DFT results

Q: What does r²SCAN+rVV10 give for Cmcm NbB (010) on a Fm-3m NdTe (100) substrate?
A: The work of separation is 2.62 J/m², the shortest distance across is 2.93 Å and the contact potential is 1.16 eV.

Task: estimate the r²SCAN+rVV10 result for the Al (111)/monolayer WS$_{2}$ contact.
Answer: unrelaxed work of separation 0.371 J/m², spacing 3.36 Å, work function of the contact 4.16 eV and change of vacuum level on adding the sheet 0.213 eV

Q: What does r²SCAN+rVV10 give for P3$_{1}$21 IrGe$_{4}$ (10-10) on a Fm-3m MgO (100) substrate (remark: this method failed a lab check: work of separation)?
A: The work of separation is 0.527 J/m².

Task: estimate the r²SCAN+rVV10 with HSE06 band edges result for the Fm-3m NaBr (100)/R3m KNO$_{3}$ (11-20) interface.
Answer: valence offset (film less substrate) 1.26 eV and conduction offset (film less substrate) 1.54 eV

Q: What does r²SCAN+rVV10 give for monolayer PtTe2 on Bi(0001)?
A: The unrelaxed work of separation is 0.359 J/m², the spacing is 3.10 Å, the work function of the contact is 4.16 eV and the change of vacuum level on adding the sheet is 0.169 eV.

Task: estimate the r²SCAN+rVV10 result for F-43m ZnSe (110) on a P-3m1 CaMg$_{2}$Sb$_{2}$ (0001) substrate.
Answer: work of separation 0.640 J/m², shortest distance across 2.55 Å and interface dipole 1.04 eV

Task: estimate the r²SCAN+rVV10 result for Pa-3 MgSe$_{2}$ (110) on a Fm-3m RbI (110) substrate.
Answer: work of separation 0.438 J/m², shortest distance across 2.89 Å and interface dipole 1.43 eV

Q: What does HSE06 + spin-orbit coupling give for an AlSb/Al$_{0.375}$Ga$_{0.625}$Sb heterostructure (substrate: Al$_{0.5625}$Ga$_{0.4375}$Sb(001))?
A: The electron barrier from the first layer into the second is -0.191 eV, the hole barrier from the first layer into the second is -0.291 eV, the calculated first layer's gap is 1.50 eV and the calculated second layer's gap is 1.02 eV.

Q: What does r²SCAN+rVV10 give for P63/mmc Ti3AlC2(0001) on Fd-3m Si(100) (remark: this method failed a lab check: work of separation)?
A: The work of separation is 3.72 J/m².

Task: estimate the r²SCAN+rVV10 with HSE06 band edges result for Fm-3m ZrN (100)/P-3m1 Ag$_{2}$BaS$_{2}$ (0001) (remark: this method failed a lab check: a barrier's change between two metals on one substrate).
Answer: electron barrier -0.310 eV and hole barrier 2.30 eV

Q: What does r²SCAN+rVV10 give for P6$_{3}$/mmc V$_{2}$AlC (0001) on an I4$_{1}$/amd YVO$_{4}$ (110) substrate (remark: this method failed a lab check: work of separation)?
A: The work of separation is 2.33 J/m².

Task: estimate the r²SCAN+rVV10 result for P63/mmc Zr(10-10) on I4/mcm BaTe2(112).
Answer: shortest distance across 2.83 Å and interface dipole 0.457 eV

Task: estimate the r²SCAN+rVV10 with HSE06 band edges result for Fd-3m La2Hf2O7(110) on Fd-3m Si(110).
Answer: valence offset (film less substrate) -3.13 eV and conduction offset (film less substrate) 1.65 eV
When the interface of Si with La2Hf2O7 is measured, the valence band offset is 2.4 eV (in size, film, internal photoemission) and the conduction band offset is 2.1 eV (in size, film, internal photoemission).

Task: estimate the r²SCAN+rVV10 with HSE06 band edges result for P63/mmc Ti2AlN(0001) on C2/m GaTe(20-1) (remark: this method failed a lab check: a barrier's change between two metals on one substrate).
Answer: electron barrier 1.14 eV and hole barrier 0.515 eV

Task: estimate the r²SCAN+rVV10 with HSE06 band edges result for the Pnma Ca$_{2}$Si (011)/F-43m TiPtGe (110) interface.
Answer: valence offset (film less substrate) 0.297 eV and conduction offset (film less substrate) -0.531 eV

Task: estimate the r²SCAN+rVV10 result for Pnma YScO$_{3}$ (001) on a F-43m ZnSe (110) substrate.
Answer: work of separation 1.30 J/m², shortest distance across 1.95 Å and interface dipole -0.794 eV

Task: estimate the r²SCAN+rVV10 result for Pm-3n Mo$_{3}$Ge (110) on a Fm-3m Au (110) substrate.
Answer: work of separation 4.19 J/m², shortest distance across 2.66 Å and contact potential -1.09 eV

Task: estimate the r²SCAN+rVV10 with HSE06 band edges result for the F-43m LiZnP (110)/Fm-3m CaO (100) interface.
Answer: valence offset (film less substrate) 2.36 eV and conduction offset (film less substrate) -1.10 eV

Q: What does a dielectric-dependent hybrid + spin-orbit coupling give for β-In0.25Ga1.75O3/β-Ga2O3 on β-In0.25Ga1.75O3(010)?
A: The electron barrier from the first layer into the second is 0.180 eV, the calculated first layer's gap is 4.75 eV and the calculated second layer's gap is 4.86 eV.

Q: What does r²SCAN+rVV10 give for Fd-3m Ag$_{2}$MoO$_{4}$ (110) on a Pnma CaSc$_{2}$O$_{4}$ (001) substrate?
A: The work of separation is 1.68 J/m², the shortest distance across is 2.06 Å and the interface dipole is 0.234 eV.

Q: What does r²SCAN+rVV10 with HSE06 band edges give for BN/SnS$_{2}$ bilayer?
A: The electron barrier from the lower sheet into the upper is 3.86 eV.

Q: What does HSE06 with spin-orbit coupling where it matters, over all directions give for SiTe (silicon monotelluride) (R3m, no. 160)?
A: The electron effective mass is 0.16 electron masses.

Task: estimate the r²SCAN+rVV10 result for Pa-3 CuS$_{2}$ (100) on a P6$_{3}$/mmc Ti$_{2}$AlC (0001) substrate.
Answer: work of separation 5.29 J/m², shortest distance across 2.28 Å and contact potential 0.538 eV

Task: estimate the r²SCAN+rVV10 result for P4bm Ba$_{2}$TiSi$_{2}$O$_{8}$ (110) on a Pnma YCuS$_{2}$ (100) substrate.
Answer: work of separation 1.07 J/m², shortest distance across 2.14 Å and interface dipole -1.12 eV